Computed values

In₄BiNi in P4/mmm
functional: DFT-LDA
formation enthalpy: 0.0 eV atom⁻¹

PbScMg₂ in P4/mmm
functional: r2SCAN+SOC
formation enthalpy: -0.3 eV atom⁻¹

Al₉WNbTi in Fmm2
functional: rev-vdW-DF2
formation enthalpy: -0.3 eV atom⁻¹

MgSO4 in I41/amd
functional: AM05
remark: doubtful: it includes the strain energy of another functional's geometry
formation enthalpy: -1.8 eV atom⁻¹
observed: MgSO4 (phase not stated): formation enthalpy = -1263.6 kJ/mol

ZrPtCoZn in I-4m2
functional: HSE06 hybrid DFT
formation enthalpy: -0.8 eV atom⁻¹

AlPdBaSi₂ in I4mm
functional: HSE06 hybrid DFT
formation enthalpy: -0.5 eV atom⁻¹

Ti3MoCuNi in I4/mmm
functional: r2SCAN meta-GGA
formation enthalpy: -0.2 eV atom⁻¹

rock-salt HfC
functional: TM
formation enthalpy: -1.1 eV atom⁻¹
observed: formation enthalpy = -208 kJ/mol (NaCl-type)